Relaxed structures from a DFT study of interstitial O near the interface of SiO2 on Si(111)

They can include metastable forms and reference structures, such as a clean host or a free molecule. Learned potentials proposed many of the starting structures, and made any amorphous part.

A periodic cell (H6O86Si182, charge -2), relaxed in r2SCAN:
274
Lattice="11.5491 0 0 0 13.3358 0 -0.2515 0.7446 30.4363" pbc="T T T"
Si 7.606 0.204 0.639
Si 9.529 3.626 0.552
Si 11.433 0.288 0.686
Si 1.96 3.459 0.722
Si 0.026 6.894 0.726
Si 3.749 6.942 0.742
Si 1.846 10.282 0.711
Si 5.604 10.338 0.693
Si 9.581 10.265 0.665
Si 3.777 0.394 0.77
Si 5.636 3.605 0.789
Si 7.607 6.85 0.836
Si 7.585 9.161 1.336
Si 7.612 2.476 1.355
Si 11.465 2.522 1.407
Si 1.846 12.529 1.428
Si 1.895 5.721 1.489
Si 9.602 5.805 1.477
Si 11.486 9.131 1.471
Si 3.746 9.162 1.521
Si 5.667 12.531 1.502
Si 9.536 12.477 1.479
Si 5.648 5.816 1.579
Si 3.804 2.495 1.767
Si 7.603 2.481 3.743
Si 7.616 9.153 3.74
Si 11.504 2.504 3.78
Si 9.581 5.801 3.834
Si 11.47 9.137 3.823
Si 1.845 12.516 3.807
Si 9.544 12.492 3.839
Si 1.877 5.775 3.856
Si 5.672 5.819 3.914
Si 3.769 9.165 3.868
Si 5.687 12.515 3.859
Si 3.789 2.458 4.066
Si 9.55 1.43 4.501
Si 7.631 4.697 4.592
Si 11.489 4.696 4.641
Si 1.848 8.019 4.611
Si 9.531 8.034 4.594
Si 5.704 8.06 4.627
Si 3.756 11.397 4.635
Si 7.606 11.355 4.582
Si 11.484 11.366 4.588
Si 1.81 1.358 4.721
Si 5.751 1.363 4.739
Si 3.773 4.7 4.736
Si 9.551 1.571 6.811
Si -0.048 11.331 6.935
Si 7.602 11.316 6.932
Si -0.023 4.723 6.996
Si 7.599 4.724 6.961
Si 1.872 8.032 6.971
Si 9.543 8.024 6.972
Si 5.688 8.052 6.99
Si 3.768 11.417 7.002
Si 1.684 1.237 7.096
Si 5.874 1.243 7.102
Si 3.778 4.66 7.067
Si 3.775 0.318 7.749
Si 5.729 3.516 7.742
Si 9.553 3.695 7.721
Si -0.056 6.941 7.745
Si 9.553 10.248 7.735
Si 1.86 10.254 7.733
Si 1.84 3.508 7.767
Si 3.777 6.901 7.767
Si 7.606 6.933 7.756
Si 5.676 10.27 7.754
Si 7.995 13.455 7.855
Si 11.094 13.462 7.866
O 9.547 12.775 8.361
Si 3.778 0.263 10.126
Si 1.855 3.594 10.12
Si 5.729 3.597 10.093
Si 9.554 3.59 10.082
Si -0.057 6.938 10.111
Si 3.782 6.941 10.119
Si 7.622 6.936 10.129
Si 1.828 10.257 10.098
Si 5.709 10.281 10.121
Si 9.556 10.282 10.118
Si -0.066 0.259 10.198
Si 7.598 0.251 10.177
Si -0.078 2.493 10.899
Si 3.801 2.509 10.881
Si 7.637 2.474 10.894
Si 1.866 5.815 10.903
Si 5.691 5.806 10.902
Si 9.564 5.819 10.869
Si 11.453 9.147 10.936
Si 3.766 9.168 10.872
Si 7.641 9.169 10.91
Si 1.856 12.47 10.9
Si 5.686 12.492 10.952
Si 9.526 12.497 10.981
Si -0.084 2.494 13.24
Si 3.819 2.537 13.231
Si 7.671 2.47 13.24
Si 9.586 5.834 13.223
Si 3.765 9.156 13.219
Si 1.841 12.437 13.244
Si 1.88 5.815 13.271
Si 5.692 5.797 13.268
Si -0.092 9.137 13.319
Si 7.637 9.172 13.278
Si 5.7 12.477 13.316
Si 9.505 12.47 13.35
Si 1.885 1.37 13.848
Si 7.669 4.701 13.943
Si 5.721 1.402 14.019
Si -0.054 4.708 14.034
Si 5.696 8.044 13.955
Si 9.574 1.377 14.122
Si 1.869 8.034 14.055
Si 9.514 8.016 14.122
Si -0.115 11.371 14.087
Si 3.767 11.352 14.056
Si 3.772 4.724 14.179
Si 7.59 11.354 14.21
Si 1.929 1.348 16.134
Si 7.7 4.668 16.257
Si 5.692 8.046 16.276
Si 5.721 1.414 16.363
Si -0.017 4.72 16.383
Si 1.887 8.041 16.416
Si 3.743 11.342 16.4
Si 11.386 11.36 16.444
Si 9.607 1.41 16.516
Si 9.477 7.952 16.522
Si 3.777 4.733 16.631
Si 7.548 11.329 16.633
Si 3.803 13.59 17.042
Si 1.773 10.275 17.126
Si 0.069 13.622 17.079
Si 1.817 3.456 17.16
Si 5.807 3.642 17.159
Si 9.62 3.679 17.247
Si 7.452 6.798 17.167
Si -0.041 6.938 17.178
Si 7.61 13.647 17.182
Si 3.853 7.048 17.319
Si 5.559 10.155 17.304
Si 9.498 10.164 17.319
H 3.764 13.633 18.523
O 0.539 0.457 18.67
O 1.528 3.005 18.748
O 6.923 6.478 18.732
O 7.423 0.543 18.815
O 6.151 3.873 18.775
O 1.658 10.304 18.766
O 9.735 3.907 18.896
O 4.131 7.432 18.934
O 5.243 9.845 18.926
O 9.571 9.929 18.974
Si 0.156 6.831 19.503
Si 1.198 1.641 19.555
Si 6.569 5.174 19.652
H 1.189 5.84 19.89
Si 4.534 8.715 19.875
O 10.241 6.289 20.056
O 0.595 8.282 20.15
O 7.989 11.668 20.08
Si 9.523 4.83 20.218
Si 1.616 9.552 20.181
Si 8.036 13.276 20.161
O 2.54 1.099 20.281
Si 8.912 10.377 20.376
O 9.546 13.793 20.365
O 7.929 4.901 20.487
O 3.141 9.173 20.565
O 0.137 1.922 20.741
O 5.31 5.379 20.669
O 7.992 9.242 21.066
O 5.533 8.477 21.158
O 1.122 10.637 21.267
Si 10.649 0.904 21.449
O 10.05 10.738 21.448
O 7.207 13.763 21.427
O 4.779 1.398 21.545
O 10.154 4.174 21.538
Si 3.18 1.47 21.704
Si -0.118 11.299 22.039
O -0.135 12.912 21.954
O 2.732 2.967 22.149
Si 6.711 9.168 22.053
Si 5.191 5.523 22.273
Si 6.04 0.881 22.398
O 1.375 6.787 22.596
O 6.305 10.645 22.587
O 10.026 1.79 22.665
O 6.636 6.116 22.671
O 3.935 6.448 22.751
Si 10.445 3.355 22.881
O 2.667 13.778 22.857
H 0.595 7.209 22.962
O 5.124 4.116 23.069
O 0.438 3.434 23.27
O 5.571 13 23.325
O 6.627 2.024 23.359
Si 2.005 3.39 23.541
O 7.094 8.426 23.466
Si 2.556 6.341 23.615
O -0.016 10.86 23.579
Si 6.042 11.573 23.881
Si 7.016 6.906 24.013
Si 6.003 3.281 24.133
O 9.702 4.032 24.131
O 2.471 4.809 24.095
Si 2.283 0.705 24.418
O 8.421 6.346 24.625
O 2.363 2.294 24.673
O 0.76 13.602 24.672
O 7.226 4.077 24.792
O 4.824 11.041 24.793
O 7.344 11.746 24.842
O 2.302 10.88 24.936
H 9.874 13.065 24.863
O 5.784 6.617 25.047
O 2.382 7.165 25.006
Si 0.719 10.591 24.979
Si 8.645 4.781 25.064
O 5.04 2.834 25.346
O 0.58 9.028 25.303
O 3.317 13.241 25.366
Si 3.553 11.652 25.584
Si 11.115 13.068 25.633
Si 1.476 7.943 26.098
O 0.035 11.565 26.074
Si 7.55 11.978 26.438
O 9.087 4.673 26.611
Si 5.727 6.262 26.637
O 7.536 13.548 26.811
O 10.936 0.665 26.923
Si 5.089 3.237 26.915
O 0.35 7.126 26.949
O 8.95 11.291 26.879
O 5.795 4.696 27.015
O 7.042 7.02 27.143
O 2.481 8.601 27.183
O 6.367 11.265 27.245
O 3.765 11.424 27.171
O 4.358 6.791 27.274
O 3.623 3.3 27.554
O 5.915 2.111 27.71
O 8.477 2.427 27.781
O 10.928 3.171 27.795
O 10.636 9.368 27.786
Si 7.312 1.346 27.949
O 1.555 1.776 27.912
Si 9.412 3.726 27.89
Si -0.044 1.673 28.04
Si 3.768 8.085 28.027
O 4.915 9.217 28.006
Si 5.03 10.826 28.001
O 9.47 7.049 28.072
Si 10.912 7.779 28.072
Si 9.314 10.27 28.083
O 8.07 9.234 28.226
Si 7.971 7.621 28.287
Si 2.689 2.634 28.686
O 9.204 4.455 29.317
O 9.465 11.112 29.444
O 7.332 14.048 29.426
O 11.063 1.077 29.468
O 0.022 7.592 29.521
O 3.377 7.7 29.526
O 5.077 11.349 29.511
O 3.52 1.576 29.596
O 2.006 3.83 29.554
H 5.183 4.393 29.747
O 7.27 7.212 29.661
H 1.62 10.976 29.653

A periodic cell (H6O86Si182, charge -2), relaxed in r2SCAN:
274
Lattice="11.5491 0 0 0 13.3358 0 -0.2515 0.7446 30.4363" pbc="T T T"
Si 7.577 0.205 0.622
Si 9.511 3.636 0.551
Si 9.558 10.262 0.649
Si 11.41 0.291 0.678
Si 1.933 3.465 0.711
Si 0.009 6.888 0.709
Si 3.733 6.948 0.743
Si 1.831 10.282 0.693
Si 5.585 10.337 0.699
Si 3.759 0.4 0.757
Si 5.631 3.631 0.758
Si 7.593 6.864 0.846
Si 7.592 2.48 1.33
Si 11.436 2.523 1.407
Si 11.468 9.123 1.43
Si 7.568 9.175 1.351
Si 1.829 12.531 1.402
Si 9.509 12.476 1.443
Si 1.877 5.724 1.482
Si 9.585 5.814 1.482
Si 3.725 9.166 1.522
Si 5.646 12.532 1.496
Si 5.636 5.828 1.582
Si 3.804 2.516 1.716
Si 7.584 2.497 3.714
Si 11.453 2.514 3.782
Si 1.859 5.781 3.849
Si 9.564 5.812 3.841
Si 11.457 9.105 3.773
Si 7.598 9.165 3.753
Si 1.835 12.504 3.774
Si 9.521 12.481 3.79
Si 5.665 5.83 3.918
Si 3.754 9.163 3.866
Si 5.672 12.507 3.852
Si 3.787 2.506 4.005
Si 9.499 1.399 4.475
Si 11.463 11.331 4.484
Si 1.822 1.379 4.593
Si 7.624 4.699 4.593
Si 11.474 4.704 4.638
Si 1.834 8.02 4.604
Si 9.519 8.05 4.593
Si 5.695 8.067 4.628
Si 3.745 11.393 4.623
Si 7.604 11.371 4.591
Si 5.726 1.373 4.667
Si 3.763 4.722 4.729
Si 9.495 1.414 6.802
Si 11.475 11.312 6.811
Si 1.861 1.381 6.944
Si 5.731 1.36 7.027
Si 7.639 4.706 6.966
Si 11.48 4.71 6.992
Si 1.849 8.037 6.967
Si 5.709 8.061 6.988
Si 9.543 8.061 6.976
Si 3.767 11.385 6.987
Si 7.63 11.372 6.959
Si 3.772 4.712 7.062
Si 11.425 0.236 7.377
Si 9.561 3.578 7.739
Si 1.831 10.267 7.734
Si 7.674 0.247 7.763
Si 3.772 0.264 7.784
Si 1.836 3.583 7.79
Si 5.724 3.595 7.769
Si 3.781 6.947 7.774
Si 7.626 6.931 7.766
Si 11.474 6.94 7.756
Si 5.705 10.281 7.767
Si 9.565 10.29 7.759
O 11.12 13.449 8.964
Si 1.86 3.58 10.148
Si 5.747 3.591 10.117
Si 9.576 3.573 10.107
Si -0.049 6.931 10.119
Si 3.794 6.934 10.125
Si 7.639 6.93 10.138
Si 1.83 10.254 10.106
Si 5.719 10.274 10.129
Si 9.578 10.289 10.149
Si 7.675 13.573 10.139
Si 3.782 0.262 10.164
Si 11.429 13.565 10.551
Si 3.817 2.509 10.898
Si 7.665 2.457 10.896
Si 1.878 5.81 10.909
Si 5.708 5.805 10.91
Si 9.58 5.809 10.874
Si -0.076 9.137 10.949
Si 3.777 9.161 10.873
Si 7.654 9.166 10.913
Si 5.731 12.488 10.929
Si -0.066 2.519 11.003
Si 1.886 12.436 10.977
Si 9.476 12.431 11.153
Si 7.684 2.45 13.247
Si 3.836 2.535 13.25
Si 9.603 5.818 13.229
Si 3.778 9.15 13.222
Si -0.059 2.507 13.328
Si 1.9 5.81 13.278
Si 5.708 5.789 13.274
Si -0.085 9.123 13.332
Si 7.653 9.161 13.287
Si 1.855 12.424 13.31
Si 5.718 12.477 13.31
Si 9.466 12.448 13.484
Si 1.914 1.363 13.879
Si 7.685 4.685 13.935
Si 5.738 1.393 14.026
Si 5.711 8.034 13.952
Si -0.029 4.724 14.069
Si 1.887 8.028 14.054
Si 9.527 7.997 14.125
Si -0.107 11.349 14.113
Si 3.795 11.34 14.063
Si 9.586 1.38 14.161
Si 3.793 4.72 14.188
Si 7.56 11.318 14.264
Si 1.959 1.339 16.162
Si 7.722 4.653 16.251
Si 5.711 8.038 16.275
Si 5.741 1.405 16.369
Si 0.006 4.721 16.409
Si 1.908 8.032 16.413
Si 3.77 11.332 16.405
Si 9.623 1.405 16.546
Si 9.495 7.936 16.523
Si 11.399 11.347 16.467
Si 3.8 4.725 16.637
Si 7.55 11.313 16.672
Si 1.796 10.263 17.123
Si 0.088 13.614 17.087
Si 3.834 13.576 17.061
Si 1.839 3.451 17.173
Si 5.83 3.633 17.158
Si 7.471 6.784 17.156
Si -0.019 6.938 17.19
Si 7.624 13.638 17.197
Si 9.639 3.677 17.258
Si 3.872 7.039 17.317
Si 5.571 10.139 17.321
Si 9.509 10.144 17.327
H 3.81 13.607 18.543
O 6.944 6.468 18.723
O 0.547 13.787 18.682
O 7.422 0.539 18.829
O 1.547 3.001 18.763
O 6.175 3.863 18.775
O 1.696 10.286 18.765
O 9.746 3.907 18.908
O 4.14 7.423 18.937
O 5.247 9.833 18.94
O 9.577 9.902 18.982
Si 0.169 6.834 19.514
Si 1.206 1.637 19.564
Si 6.585 5.17 19.648
H 1.199 5.844 19.908
Si 4.54 8.7 19.884
O 10.251 6.292 20.063
O 8.006 11.661 20.076
Si 9.533 4.834 20.226
O 0.601 8.287 20.164
Si 1.632 9.549 20.187
Si 8.039 13.268 20.171
O 2.543 1.088 20.292
Si 8.922 10.367 20.38
O 9.544 13.8 20.38
O 7.939 4.905 20.496
O 3.15 9.156 20.584
O 0.142 1.924 20.747
O 5.321 5.382 20.659
O 7.998 9.243 21.082
O 5.542 8.462 21.165
O 1.137 10.649 21.26
O 10.064 10.734 21.444
O 7.203 13.735 21.441
Si 10.653 0.908 21.456
O 10.162 4.179 21.547
O 4.779 1.395 21.554
Si 3.179 1.464 21.714
Si -0.107 11.301 22.033
O -0.13 12.914 21.957
Si 6.71 9.165 22.06
O 2.728 2.959 22.162
Si 5.194 5.523 22.262
Si 6.037 0.871 22.405
O 1.372 6.76 22.596
O 6.291 10.642 22.587
O 10.036 1.793 22.676
O 6.633 6.119 22.674
O 3.934 6.441 22.743
Si 10.448 3.361 22.891
O 2.667 13.773 22.868
O 5.129 4.109 23.048
H 0.587 7.175 22.959
O 0.438 3.452 23.288
O 5.556 12.997 23.335
O 6.629 2.016 23.363
O 7.087 8.43 23.478
Si 2.005 3.389 23.553
Si 2.558 6.331 23.614
O -0.008 10.858 23.572
Si 6.029 11.568 23.882
Si 7.005 6.908 24.018
Si 5.997 3.278 24.122
O 9.693 4.034 24.137
O 2.489 4.802 24.107
Si 2.276 0.7 24.426
O 8.407 6.347 24.634
O 2.351 2.289 24.685
O 0.753 13.596 24.678
O 7.213 4.075 24.791
O 4.816 11.035 24.801
O 7.333 11.74 24.84
H 9.865 13.055 24.849
O 2.296 10.873 24.945
O 5.769 6.62 25.05
O 2.378 7.165 25
Si 0.714 10.587 24.978
Si 8.63 4.78 25.065
O 5.017 2.836 25.326
O 0.57 9.023 25.298
O 3.308 13.237 25.377
Si 3.545 11.648 25.591
Si 11.101 13.059 25.627
Si 1.467 7.938 26.09
O 0.022 11.557 26.071
Si 7.542 11.979 26.434
O 9.064 4.672 26.614
Si 5.705 6.254 26.636
O 7.532 13.551 26.802
Si 5.059 3.231 26.896
O 0.336 7.119 26.936
O 8.943 11.29 26.866
O 10.909 13.991 26.918
O 5.767 4.686 27.006
O 7.021 6.998 27.156
O 2.466 8.597 27.182
O 3.757 11.422 27.178
O 4.338 6.785 27.277
O 6.361 11.274 27.251
O 3.595 3.297 27.541
O 5.884 2.1 27.686
O 8.444 2.435 27.8
O 10.902 3.165 27.786
O 10.625 9.36 27.788
Si 7.284 1.345 27.937
O 1.529 1.769 27.901
Si 9.39 3.728 27.892
Si -0.07 1.669 28.03
Si 3.756 8.085 28.024
O 4.908 9.212 27.994
Si 5.024 10.822 28.002
O 9.453 7.045 28.062
Si 10.898 7.768 28.06
Si 9.299 10.263 28.068
O 8.052 9.229 28.194
Si 7.955 7.619 28.283
Si 2.66 2.632 28.672
O 9.195 4.466 29.318
O 9.432 11.105 29.43
O 7.285 14.043 29.413
O 11.039 1.082 29.462
O 1.966 3.823 29.543
O 0.009 7.562 29.507
O 3.366 7.71 29.528
O 5.066 11.336 29.515
O 3.497 1.578 29.582
H 1.615 10.977 29.635
H 5.191 4.436 29.716
O 7.263 7.236 29.67

A periodic cell (H6O86Si182), relaxed in r2SCAN:
274
Lattice="11.5491 0 0 0 13.3358 0 -0.2515 0.7446 30.4363" pbc="T T T"
Si 9.544 3.642 0.543
Si 7.627 0.213 0.643
Si 11.446 0.292 0.672
Si 1.995 3.485 0.684
Si 0.046 6.912 0.727
Si 3.774 6.95 0.73
Si 1.863 10.285 0.705
Si 5.617 10.347 0.682
Si 9.594 10.272 0.662
Si 3.792 0.403 0.758
Si 5.695 3.608 0.803
Si 7.626 6.868 0.84
Si 11.502 2.544 1.344
Si 7.598 9.181 1.347
Si 7.66 2.47 1.403
Si 1.859 12.532 1.413
Si 1.919 5.738 1.473
Si 9.621 5.822 1.472
Si 11.5 9.15 1.475
Si 3.764 9.169 1.513
Si 5.683 12.538 1.494
Si 9.551 12.482 1.479
Si 5.674 5.824 1.574
Si 3.835 2.513 1.729
Si 0.024 2.559 3.701
Si 7.687 2.475 3.802
Si 1.908 5.8 3.833
Si 9.603 5.818 3.828
Si 7.628 9.181 3.752
Si 11.487 9.152 3.829
Si 1.855 12.51 3.792
Si 9.564 12.506 3.837
Si 5.705 5.829 3.906
Si 3.787 9.167 3.857
Si 5.693 12.51 3.853
Si 3.838 2.494 4.022
Si 9.694 1.439 4.485
Si 1.857 1.381 4.626
Si -0.024 4.729 4.619
Si 7.662 4.705 4.595
Si 1.865 8.035 4.605
Si 5.72 8.067 4.627
Si 9.542 8.055 4.589
Si 3.762 11.396 4.628
Si 7.619 11.387 4.615
Si 11.485 11.382 4.598
Si 5.771 1.361 4.7
Si 3.799 4.723 4.721
Si 9.845 1.573 6.81
Si 5.537 1.334 7.045
Si 1.787 1.368 6.989
Si 3.798 4.689 7.049
Si 7.666 4.68 6.955
Si 0.018 4.796 6.971
Si 5.683 8.001 6.985
Si 9.534 8.041 6.964
Si 1.868 8.056 6.961
Si 7.539 11.264 6.982
Si 3.733 11.377 6.991
Si 11.442 11.369 6.958
O 8.38 0.993 7.162
Si 9.666 3.709 7.736
Si 3.65 0.249 7.806
Si 11.47 0.234 7.787
Si 1.859 3.587 7.788
Si 5.737 3.566 7.775
Si 3.759 6.911 7.78
Si 7.616 6.905 7.769
Si -0.052 6.991 7.759
Si 5.624 10.199 7.788
Si 1.812 10.261 7.756
Si 9.518 10.257 7.773
Si 7.274 13.399 7.889
Si 1.841 3.582 10.136
Si 5.718 3.581 10.116
Si 9.555 3.584 10.085
Si -0.072 6.925 10.121
Si 3.766 6.914 10.129
Si 7.611 6.915 10.139
Si 1.808 10.232 10.114
Si 5.67 10.241 10.147
Si 9.533 10.248 10.141
Si 11.416 13.575 10.148
Si 3.725 0.248 10.174
Si 7.549 13.524 10.2
Si 7.635 2.444 10.874
Si 3.783 2.5 10.902
Si 11.451 2.472 10.897
Si 1.847 5.802 10.923
Si 5.679 5.792 10.921
Si 9.55 5.807 10.886
Si 3.735 9.134 10.9
Si 7.609 9.145 10.928
Si 1.791 12.443 10.91
Si 11.441 9.127 10.958
Si 5.631 12.442 10.992
Si 9.493 12.456 10.971
Si 7.656 2.448 13.229
Si -0.093 2.47 13.241
Si 3.803 2.527 13.249
Si 9.571 5.816 13.236
Si 3.74 9.136 13.241
Si 1.863 5.8 13.287
Si 5.676 5.782 13.282
Si 11.434 9.118 13.338
Si 7.621 9.152 13.293
Si 1.802 12.427 13.255
Si 5.664 12.458 13.347
Si 9.483 12.469 13.349
Si 1.872 1.355 13.86
Si 7.652 4.679 13.942
Si 5.706 1.389 14.027
Si -0.069 4.688 14.036
Si 5.677 8.029 13.967
Si 9.559 1.371 14.126
Si 1.847 8.017 14.076
Si 9.495 7.996 14.139
Si 3.729 11.334 14.066
Si 11.404 11.355 14.092
Si 3.756 4.713 14.197
Si 7.568 11.338 14.212
Si 1.918 1.335 16.144
Si 7.685 4.646 16.258
Si 5.68 8.031 16.285
Si 5.707 1.402 16.371
Si -0.031 4.703 16.385
Si 1.87 8.025 16.432
Si 3.718 11.33 16.409
Si 11.36 11.351 16.449
Si 9.596 1.396 16.521
Si 9.465 7.931 16.534
Si 3.763 4.722 16.647
Si 7.539 11.319 16.641
Si 3.79 13.576 17.047
Si 1.747 10.263 17.13
Si 0.058 13.612 17.087
Si 1.803 3.443 17.167
Si 5.792 3.629 17.169
Si 7.44 6.778 17.17
Si -0.053 6.917 17.188
Si 7.598 13.637 17.187
Si 9.606 3.666 17.251
Si 3.842 7.038 17.331
Si 5.543 10.144 17.301
Si 9.484 10.143 17.328
H 3.751 13.623 18.527
O 1.511 2.993 18.747
O 6.916 6.455 18.727
O 0.534 13.784 18.669
O 7.418 0.543 18.812
O 6.139 3.859 18.777
O 1.617 10.303 18.763
O 9.723 3.897 18.892
O 4.129 7.427 18.936
O 5.229 9.841 18.915
O 9.57 9.903 18.974
Si 0.144 6.817 19.519
Si 1.19 1.63 19.566
Si 6.558 5.158 19.663
H 1.179 5.828 19.9
Si 4.523 8.716 19.88
O 7.998 11.659 20.035
O 10.223 6.278 20.05
O 0.578 8.275 20.141
Si 9.513 4.816 20.224
Si 1.594 9.55 20.183
Si 8.034 13.264 20.158
O 2.539 1.094 20.277
Si 8.907 10.368 20.375
O 9.538 13.794 20.363
O 7.92 4.881 20.488
O 3.123 9.175 20.546
O 0.126 1.912 20.742
O 5.302 5.373 20.673
O 7.976 9.243 21.058
O 5.519 8.491 21.16
O 1.105 10.632 21.269
O 10.038 10.735 21.449
O 7.195 13.719 21.425
Si 10.636 0.899 21.457
O 4.782 1.389 21.534
O 10.156 4.165 21.536
Si 3.184 1.468 21.701
Si -0.132 11.295 22.048
O -0.149 12.907 21.959
O 2.741 2.967 22.14
Si 6.701 9.179 22.057
Si 5.189 5.528 22.28
Si 6.041 0.878 22.394
O 1.378 6.814 22.592
O 6.302 10.66 22.586
O 10.014 1.789 22.669
O 6.636 6.124 22.666
O 3.935 6.457 22.75
Si 10.449 3.35 22.884
O 2.67 13.778 22.855
H 0.586 7.206 22.966
O 5.124 4.124 23.081
O 6.65 2.04 23.319
O 0.445 3.415 23.258
O 5.572 13.018 23.348
Si 2.011 3.391 23.532
O 7.089 8.436 23.465
Si 2.553 6.35 23.611
O -0.024 10.856 23.586
Si 6.042 11.583 23.886
Si 7.021 6.913 24.008
Si 6.024 3.279 24.119
O 9.722 4.044 24.134
O 2.461 4.816 24.081
Si 2.288 0.711 24.415
O 8.427 6.354 24.62
O 2.38 2.301 24.668
O 0.761 13.618 24.668
O 7.242 4.079 24.784
O 4.828 11.046 24.8
O 7.348 11.75 24.844
O 2.302 10.881 24.937
H 9.873 13.072 24.858
O 2.383 7.168 25.008
Si 0.719 10.597 24.985
Si 8.656 4.791 25.058
O 5.795 6.625 25.05
O 5.077 2.801 25.335
O 0.579 9.036 25.321
O 3.313 13.245 25.371
Si 3.551 11.656 25.584
Si 11.116 13.08 25.624
Si 1.483 7.948 26.099
O 0.039 11.581 26.076
Si 7.558 11.984 26.436
O 9.096 4.684 26.61
Si 5.738 6.255 26.633
O 7.545 13.552 26.821
O 10.93 0.685 26.913
Si 5.105 3.224 26.896
O 8.959 11.302 26.883
O 5.799 4.687 27.004
O 0.362 7.13 26.963
O 7.055 7.001 27.159
O 2.493 8.602 27.186
O 3.768 11.427 27.174
O 4.374 6.788 27.28
O 6.379 11.273 27.253
O 3.633 3.282 27.524
O 5.92 2.112 27.727
O 8.483 2.436 27.781
O 10.929 3.184 27.835
O 10.646 9.378 27.795
Si 7.32 1.353 27.948
O 1.55 1.78 27.928
Si 9.41 3.739 27.888
Si -0.05 1.678 28.037
Si 3.784 8.087 28.017
O 4.929 9.221 28.014
Si 5.037 10.831 27.993
O 9.485 7.055 28.098
Si 10.924 7.79 28.075
Si 9.32 10.276 28.078
O 8.077 9.238 28.222
Si 7.982 7.626 28.287
Si 2.704 2.637 28.663
O 9.178 4.465 29.322
O 7.351 0.735 29.439
O 11.059 1.057 29.464
O 2.057 3.86 29.529
O 0.038 7.617 29.531
O 3.397 7.704 29.525
O 9.468 11.111 29.45
O 5.085 11.355 29.51
O 3.526 1.582 29.592
H 1.63 10.976 29.649
O 7.282 7.237 29.674
H 5.294 4.371 29.755
